Calculated properties

crystal, symmetry, case, theory, remark, surface energy σ [J m⁻²]
KTlCdSnTe4(010) slab, I222, film thickness 16.8 Å, hybrid DFT (HSE06), -, 0.13
In3As2Sb(110) slab, Cmc21, film thickness 8.6 Å, MACE-MPA-0 (machine-learned potential), -, 0.39
Mg2RuH6(111) slab, Fm-3m, film thickness 7.6 Å, HSE12, doubtful: it includes the strain energy of another functional's geometry, 0.50
Mg2ZnO3(100) slab, P4/nmm, film thickness 9.0 Å, hybrid DFT (HSE06), -, 2.10
ordered PbSe0.4Te0.6(100) slab, I4/mmm, film thickness 4.5 Å, PET-OMat-S (machine-learned potential), -, 0.15
Hf2Ru(110) slab, P4/mmm, film thickness 6.8 Å, DFT-LDA, doubtful: it includes the strain energy of another functional's geometry, 2.36
TiMnRuSn, F-43m, "(110) surface, 4.3 Å film", MACE-MPA-0 (machine-learned potential), -, 1.53
TiIrO4(100) slab, Pmn21, film thickness 9.2 Å, DFT (PBEsol), -, 1.98
ordered Hf0.8Zr0.2C(110) slab, I4/mmm, film thickness 6.9 Å, HSE12s, doubtful: it includes the strain energy of another functional's geometry, 1.87
Cs2K2HgSb2(11-20) slab, R-3m, film thickness 12.2 Å, HISS, doubtful: it includes the strain energy of another functional's geometry, 0.20
BaBi3(311) slab, Pm-3m, film thickness 7.6 Å, hybrid DFT (HSE06), doubtful: it includes the strain energy of another functional's geometry, 0.32
YbHgSn(11-20) slab, P63mc, film thickness 7.2 Å, hybrid DFT (HSE06), doubtful: it includes the strain energy of another functional's geometry, 0.75
Ta2BP(11-20) slab, P63/mmc, film thickness 8.3 Å, r2SCAN+SOC, doubtful: it includes the strain energy of another functional's geometry, 3.24
K2AgVCl6(10-10) slab, P-3m1, film thickness 5.9 Å, PBEsol+SOC, doubtful: it includes the strain energy of another functional's geometry, 0.09
YSc4Pd5(101) slab, P4/mmm, film thickness 13.0 Å, hybrid DFT (HSE06), doubtful: it includes the strain energy of another functional's geometry, 1.52
Mg2Sc2Ag3, R-3m, "(0001) surface, 14.2 Å film", vdW-DF, doubtful: it includes the strain energy of another functional's geometry, 0.72